DFT results

With hybrid DFT (HSE06), we obtain for the (001) surface of monoclinic RuBiAs (P21/c) (slab thickness = 9.0 Å) (remark: doubtful: it includes the strain energy of another functional's geometry) a surface formation energy of 0.98 J/m².
With vdW-DF-cx, we obtain for the (11-20) surface of Rh2Co3Ni (P3m1) (7.7 Å film) (remark: doubtful: it includes the strain energy of another functional's geometry) a surface formation energy of 3.06 J/m².
With DFT (r2SCAN), we obtain for the (101) surface of scheelite-type LuVO4 (I41/a) (slab thickness = 4.5 Å) a surface formation energy of 0.80 J/m².
Calculations on the (11-20) surface of rhombohedral LuLaO2 (R-3m) (slab thickness = 5.1 Å) with DFT (r2SCAN) yield a surface formation energy of 1.56 J/m².
Calculations on the (10-10) surface of rhombohedral Ru5Rh (R32) (slab thickness = 4.0 Å) with DFT-PBEsol yield a surface formation energy of 3.50 J/m².
Calculations on the (010) surface of monoclinic Y5CS5 (C2/m) (slab thickness = 8.1 Å) with hybrid DFT (HSE06) (remark: doubtful: it includes the strain energy of another functional's geometry) yield a surface formation energy of 0.62 J/m².
With DFT-PBEsol, we obtain for the (110) surface of orthorhombic AuCu2Zn (Pmm2) (slab thickness = 8.7 Å) a surface formation energy of 1.21 J/m².
Calculations on the (100) surface of monoclinic Ca3N2 (C2/m) (slab thickness = 12.1 Å) with hybrid DFT (HSE06) (remark: doubtful: it includes the strain energy of another functional's geometry) yield a surface formation energy of 0.89 J/m².
Calculations on the (100) surface of monoclinic Ta3V2C5 (C2/m) (slab thickness = 17.7 Å) with SOGGA (remark: doubtful: it includes the strain energy of another functional's geometry) yield a surface formation energy of 3.65 J/m².
Calculations on the (10-11) surface of IrCo (P-3m1) (8.8 Å film) with HISS (remark: doubtful: it includes the strain energy of another functional's geometry) yield a surface formation energy of 2.77 J/m².
Calculations on the (11-20) surface of hexagonal Zr4InGeN2 (P-6m2) (slab thickness = 8.1 Å) with WC (remark: doubtful: it includes the strain energy of another functional's geometry) yield a surface formation energy of 1.91 J/m².
With TM, we obtain for the (110) surface of cubic HfPdCuIn (F-43m) (slab thickness = 11.3 Å) (remark: doubtful: it includes the strain energy of another functional's geometry) a surface formation energy of 1.92 J/m².